First-principles data

According to r2SCAN+rVV10, antipolar o-Hf0.5Zr0.5O2 (Pbca) with 3.12% Mg cation substitution compensated by 1.56% vacancies on the O sublattice (epitaxial constraint: polar phase (111), biaxial strain -3%, orientation of lowest energy for this phase, 1 SQS, Zr16Hf15MgO63) has an average Bader charge of Mg of 1.76 e, an average Bader charge of Hf of 2.72 e, an average Bader charge of Zr of 2.68 e and an average Bader charge of O of -1.36 e.